Computed values

| Formula | Symmetry | Theory | Mass density [g/cm3] | Average nearest-neighbor distance [Å] | a [Å] | b-axis length [Å] | Lattice parameter c [Å] | Mean interatomic distance between silver and its 3 nearest neighbouring atoms [Å] |
|---|---|---|---|---|---|---|---|---|
| Li3AgC2O6 | P1 | GGA-PBEsol | 3.203 | 1.517 | 3.164 | 4.674 | 8.915 | 2.234 |